α-CF4 (under 2 GPa) was studied in rVV10 (remark: doubtful), where its reciprocal of the direction-averaged inverse hole effective mass equals 6.213 mₑ.
magnesium silver aluminum telluride (Mg2AgAlTe4) (I-42m) was studied in BEEF-vdW, where its elastic stiffness constant C13 equals 30.41 GPa, its elastic stiffness constant C33 equals 46.17 GPa, its elastic stiffness constant C44 equals 18.26 GPa, its ν (Hill average) equals 0.333, its v_L (polycrystal) equals 3.533 km s⁻¹ and its S-wave velocity of the polycrystalline material equals 1.766 km s⁻¹.
Within DFT-PBEsol, AlBaFO4Sr2 (I4/mcm) is found to have an average electron effective mass of 0.38 mₑ.
Al3B3N4As2 (P3m1) (-0.5% biaxial strain in the (0001) plane) was studied in r2SCAN+rVV10, where its V/N equals 11 A^3/atom.
rubidium potassium cadmium telluride (RbKCdTe) (F-43m) was studied in PET-MAD-S 1.6 (machine-learned potential), where its enthalpy of formation equals -0.7 eV atom⁻¹.
titanium indium chloride (TiInCl6) (R-3) was studied in DFT-PBEsol, where its enthalpy of formation equals -1.4 eV atom⁻¹.
Within PET-OMat-S (machine-learned potential), niobium chromium germanide (Nb3Cr3Ge2) (R32) is found to have a G_H of 76.81 GPa, a Young's modulus (Voigt–Reuss–Hill average) of 202.4 GPa, an elastic stiffness constant C11 of 287.2 GPa, an elastic stiffness constant C12 of 142.3 GPa, an elastic stiffness constant C13 of 130.4 GPa and an elastic stiffness constant C33 of 286.3 GPa.
AlAs4In5Sb2 (Pmm2) was studied in DFT (r2SCAN), where its mass per unit volume equals 5.347 g/cm3, its mean NN distance equals 2.631 Å, its a equals 4.368 Å, its unit cell dimension b equals 13.16 Å, its unit-cell parameter c equals 6.182 Å and its average As-site bond length (4 nearest neighbors) equals 2.642 Å.
La2Ir3RhGe4 (P-4m2) was studied in PET-OMat-S (machine-learned potential), where its lowest zone-centre optic mode frequency (negative when imaginary) equals 58.65 cm-1.
Within DFT (r2SCAN), TiTaFeCo intermetallic (F-43m) is found to have a V/N of 14 A^3/atom.
HfNbSn2TaZr (Aem2) was studied in BLYP, where its density of states N(E) averaged over approximately E_F ± 0.4 eV equals 0.621 states/eV per atom.
Within SevenNet-l3i5 (machine-learned potential), F4O2Rb2Te (I4/m) is found to have an elastic stiffness constant C44 of 6.27 GPa, a ν (Hill average) of 0.251, a v_L (polycrystal) of 2.230 km s⁻¹, a S-wave velocity of the polycrystalline material of 1.286 km s⁻¹ and a θ_D from elastic constants of 154.6 K.
CdGeRb4SnZn (Cm) (at the lattice parameters of Rb4ZnCdPbSn) was studied in DFT (r2SCAN), where its reciprocal of the direction-averaged inverse hole effective mass equals 1.032 mₑ.
RhLiZnGa intermetallic (Pm) (+1.5% uniaxial deformation along [001]) was studied in DFT-PBEsol, where its V/N equals 14 A^3/atom.
Within hybrid DFT (HSE06), double perovskite Ba2CdWO6 (Fm-3m) is found to have a calculated energy gap of 4.0 eV.
Within HSE06+D3, Bi3S2SbTe4 (R3m) (-2.4% equibiaxial strain in (0001)) is found to have a V/N of 30 A^3/atom.